Calculated properties

Calculations on Fe5Al4 in I4/mmm with r2SCAN meta-GGA yield a density of 5.53 g/cm³, an energy above competing phases of 68 meV/atom, a cohesive energy of 4.36 eV/atom and a states at Fermi level of 0.49 per eV per atom. With r2SCAN meta-GGA, we obtain for MgMnSnSe4 in Imma a density of 4.95 g/cm³, an energy above competing phases of 26 meV/atom and a cohesive energy of 3.46 eV/atom. With r2SCAN+rVV10, we obtain for Ba(OH)2·H2O in Pm a density of 3.83 g/cm³, an energy above competing phases of 23 meV/atom and a cohesive energy of 4.15 eV/atom. As measured, Ba(OH)2(H2O) (phase not stated) has a density of 3.743 g/cm³ (powder, relative density). With DFT (PBE), we obtain for ZrNi2 in Fd-3m a density of 8.19 g/cm³, an energy above competing phases of 51 meV/atom, a cohesive energy of 5.66 eV/atom and a states at Fermi level of 1.10 per eV per atom. With r2SCAN+U, we obtain for monoclinic La2NiAlO6 in C2/m a density of 6.80 g/cm³ and an energy above competing phases of 40 meV/atom. Calculations on Nb6Ni16Ge7 in Fm-3m with r2SCAN meta-GGA yield a density of 9.09 g/cm³, an energy above competing phases of 3 meV/atom, a cohesive energy of 5.22 eV/atom and a states at Fermi level of 0.64 per eV per atom. Calculations on orthorhombic KPF6 in Cmc21 with r2SCAN meta-GGA yield a density of 2.61 g/cm³ and a cohesive energy of 4.20 eV/atom. In experiments on KPF6 (phase not stated), the density is 2.55 g/cm³ (298 K). Calculations on CsVF3 in R-3m with r2SCAN+U yield a density of 4.66 g/cm³. Calculations on Ca2NF in Fd-3m with r2SCAN meta-GGA yield a density of 3.07 g/cm³, an energy above competing phases of -68 meV/atom and a cohesive energy of 4.72 eV/atom. Calculations on orthorhombic MnFe2O4 in Imma with r2SCAN+U yield a density of 4.84 g/cm³. Experiment gives MnFe2O4 (Fd-3m) a density of 4.75 g/cm³. With r2SCAN+U, we obtain for MnWMoO7 in R3 a density of 3.73 g/cm³ and an energy above competing phases of 73 meV/atom. With r2SCAN+U, we obtain for monoclinic Li2Fe3NbO8 in Cc a density of 4.51 g/cm³ and an energy above competing phases of 80 meV/atom. With r2SCAN meta-GGA, we obtain for K2W3Mo3Se6 in P321 a density of 6.68 g/cm³, an energy above competing phases of 22 meV/atom and a cohesive energy of 4.83 eV/atom. Calculations on tetragonal K2Mg5AlPb2 in I4/mmm with r2SCAN meta-GGA yield a density of 3.73 g/cm³, an energy above competing phases of -7 meV/atom, a cohesive energy of 2.12 eV/atom and a states at Fermi level of 0.29 per eV per atom. With r2SCAN+rVV10, we obtain for trigonal Pb2Bi2Te5 in P-3m1 a density of 7.70 g/cm³, a cohesive energy of 2.95 eV/atom and a states at Fermi level of 0.07 per eV per atom. In the lab, Pb2Bi2Te5 (Pb2Bi2Se5 type, P-3m1) shows a density of 8.1 g/cm³ (film, from lattice parameters, electron diffraction). With r2SCAN meta-GGA, we obtain for tetragonal CsNaMgI4 in I-4 a density of 3.42 g/cm³ and a cohesive energy of 2.66 eV/atom. With DFT (PBE), we obtain for tetragonal PrScSi in I4/mmm a density of 4.77 g/cm³, an energy above competing phases of 8 meV/atom and a states at Fermi level of 0.92 per eV per atom. With r2SCAN+rVV10, we obtain for orthorhombic AgBiSn2Se4 in Cmmm a density of 7.06 g/cm³, an energy above competing phases of 34 meV/atom, a cohesive energy of 3.30 eV/atom and a states at Fermi level of 0.08 per eV per atom. With r2SCAN meta-GGA, we obtain for monoclinic K2C2O5 in P21 a density of 2.41 g/cm³, an energy above competing phases of -37 meV/atom and a cohesive energy of 5.23 eV/atom. With r2SCAN meta-GGA, we obtain for tetragonal CoMn2O6 in P42/mnm a density of 5.46 g/cm³, an energy above competing phases of 22 meV/atom and a cohesive energy of 4.82 eV/atom. With r2SCAN+rVV10, we obtain for Tl2Hg3S4 in C2 a density of 7.84 g/cm³, an energy above competing phases of 62 meV/atom and a cohesive energy of 2.39 eV/atom. Calculations on triclinic Li3Fe3Te2O12 in P1 with r2SCAN+U yield a density of 4.97 g/cm³ and an energy above competing phases of 23 meV/atom. Calculations on rock-salt SnTe in Fm-3m with rev-vdW-DF2 yield a density of 6.31 g/cm³, an energy above competing phases of -62 meV/atom and a states at Fermi level of 0.00 per eV per atom. Experimentally, it has a density of 6.445 g/cm³ (β, cubic). With r2SCAN meta-GGA, we obtain for Ca3Mg2Si2B12 in I4/mmm a density of 2.43 g/cm³, an energy above competing phases of 21 meV/atom, a cohesive energy of 5.34 eV/atom and a states at Fermi level of 0.13 per eV per atom. Calculations on monoclinic LiFeAlF6 in C2 with r2SCAN+U yield a density of 3.65 g/cm³ and an energy above competing phases of 2 meV/atom. With r2SCAN+rVV10, we obtain for hexagonal FeBrCl in P63mc a density of 4.12 g/cm³, an energy above competing phases of 7 meV/atom and a cohesive energy of 3.49 eV/atom. Calculations on orthorhombic Rb2Mn5S6 in F222 with DFT (PBE) yield a density of 3.23 g/cm³, an energy above competing phases of -28 meV/atom and a cohesive energy of 3.90 eV/atom. With DFT (PBE), we obtain for orthorhombic Mn2Fe4BP2 in Amm2 a density of 6.99 g/cm³, an energy above competing phases of 30 meV/atom, a cohesive energy of 4.96 eV/atom and a states at Fermi level of 0.45 per eV per atom. Calculations on delafossite CuGaO2 in R-3m with r2SCAN+rVV10 yield a density of 6.36 g/cm³, an energy above competing phases of -10 meV/atom and a cohesive energy of 4.77 eV/atom. Measurements on CuGaO2 (R-3m) find a density of 6.034 g/cm³ (X-ray). Calculations on half-Heusler HfPtPb with r2SCAN+rVV10 yield a density of 14.65 g/cm³, an energy above competing phases of 28 meV/atom and a cohesive energy of 6.08 eV/atom. With DFT (PBE), we obtain for orthorhombic SrCO3 in Pnma a density of 3.30 g/cm³, an energy above competing phases of 32 meV/atom and a cohesive energy of 6.03 eV/atom. Experimentally, it has a density of 3.7 g/cm³ (288 to 298 K). Calculations on V4CP3 in P63/mmc with r2SCAN meta-GGA yield a density of 5.30 g/cm³, an energy above competing phases of 2 meV/atom, a cohesive energy of 5.41 eV/atom and a states at Fermi level of 0.40 per eV per atom.